Calculated properties

We ran PET-OMat-S (machine-learned potential) on Ba₄AsI₅ [C2/m] and found that its cell volume per atom is 51.1 A^3/atom.
We ran r2SCAN+SOC on AgAl3 [P21/m] and found that its cell volume per atom is 16.2 A^3/atom.
When Ni3IrCo4 [C222] is calculated with DFT-LDA, the density of states N(E) averaged over approximately E_F ± 0.4 eV is 1.424 states/eV per atom, the spin polarisation near the Fermi level is -38.32 % and the largest local spin magnetic moment μ_spin is 1.697 Bohr magnetons.
We ran r²SCAN on MoAgNi₂ [I4/mmm] and found that its theoretical band gap is 0.00 eV.